fluorite calcium fluoride
functional: GGA-PBE
GH: 38.26 GPa
Young's modulus (Voigt–Reuss–Hill average): 98.75 GPa
second-order elastic constant C11: 153.9 GPa
second-order elastic constant C12: 40.86 GPa
second-order elastic constant C44: 29.32 GPa
observed: shear modulus 44.4 GPa (fluorite), Young's modulus 98.6 GPa, C11 170.96 GPa (fluorite, single crystal, 77 K, ultrasonic), C12 43.98 GPa (single crystal, 298 K), C44 33.9 GPa (fluorite, single crystal, 298 K)